DFT results

compound & space group & system & method & remark & result \\
\hline
bismuth & - & slab model of the (11-20) surface, about 12 Å thick & LDA & - & work function 4.5 eV \\
IrSbS & Pmn2$_1$ & (100)-oriented surface, 11.5 Å film & GGA-PBE & - & work function 5.0 eV \\
rock-salt yttrium arsenide & Fm-3m & (001)-oriented surface, 8.7 Å film & GGA-PBEsol & doubtful & mean density of states in a window of roughly ±0.2 eV centred on E$_F$ 0.096 states/eV per atom \\
GeCSi$_6$ & Pm & - & revTPSS & doubtful: it includes the strain energy of another functional's geometry & ΔE$_{mix}$ vs. P2/m GeSi$_3$ and P2/m CSi$_3$ 14.26 meV/atom \\
manganese selenide & R-3m & - & GGA-PBEsol & - & unit cell dimension a 3.750 Å; c lattice constant 9.146 Å \\
ordered Bi$_2$P$_2$Te$_{0.5}$S$_{2.5}$ & P2/m & - & GGA-PBE & doubtful: it includes the strain energy of another functional's geometry & enthalpy of formation 0.2 eV/atom \\
SrCuSb & P6$_3$/mmc & - & r²SCAN & - & mean density of states in a window of roughly ±0.4 eV centred on E$_F$ 0.085 states/eV per atom \\
ordered Sn$_{0.75}$Ge$_{0.25}$SSe & P3m1 & - & LDA & - & hole effective mass (harmonic mean over directions) 0.796 m_e \\